Simulation summary

Crystal; System; Functional; Remark; Result
bare Ru(0001) surface; "C atom (bonded to 3 H and C; one of 4 alike) of intact adsorbed SiH3(NiPr2), adsorbate coverage of 0.99 per nm²"; r2SCAN on r2SCAN+rVV10 geometries; at best metastable, as a reacted form is lower; "atoms-in-molecules (AIM) charge on C in the ground state -0.01 e; Q_Bader of C (final state, incl. core-hole charge) -1.14 e; number of electrons gained by the adsorbate on core-hole formation from Bader analysis, which overestimates the charge transfer 0.38; full span of initial-state C 1s XPS shifts within the set of like atoms (highest − lowest) 0.25 eV"
clean RuAl(110) surface; "C atom (in C3H9OSi; bonded to 3 H and Si; one of 3 alike) of reacted SiMe3(OMe) (split into C3H9OSi (on Al and Ru) and CH3 (on Al and Ru)), adsorbate coverage of 1.00 per nm²"; r2SCAN on r2SCAN+rVV10 geometries; other products may be lower; "atoms-in-molecules (AIM) charge on C in the ground state -0.78 e; full span of initial-state C 1s XPS shifts within the set of like atoms (highest − lowest) 0.09 eV"
OH-terminated α-cristobalite SiO₂(101) bearing 4.9 single Si–OH groups per square nanometer; "C atom (in C9H23HfN2O; bonded to H, O and 2 C) of the adsorbed product of the step O-Hf(NEtMe)3* + iPrOH → O-Hf(NEtMe)2(OiPr)* + HNEtMe (earlier: Hf(NEtMe)4 binds at O-H and loses NEtMe as HNEtMe), adsorbate coverage of 0.61 per nm²"; r2SCAN on r2SCAN+rVV10 geometries; the product may have lower forms; "atoms-in-molecules (AIM) charge on C in the ground state 0.57 e; Q_Bader of C (final state, incl. core-hole charge) -0.54 e; number of electrons gained by the adsorbate on core-hole formation from Bader analysis, which overestimates the charge transfer 0.08"
clean monoclinic HfO₂(001) slab; "C atom (bonded to H and 2 C; one of 3 alike) of intact adsorbed pyridine, adsorbate coverage of 0.95 per nm²"; r2SCAN on r2SCAN+rVV10 geometries; "the surface is metastable, as it has a lower form; a bond of the surface opens"; "atoms-in-molecules (AIM) charge on C in the ground state 0.12 e; Q_Bader of C (final state, incl. core-hole charge) -1.23 e; number of electrons gained by the adsorbate on core-hole formation from Bader analysis, which overestimates the charge transfer 0.13; full span of initial-state C 1s XPS shifts within the set of like atoms (highest − lowest) 0.32 eV"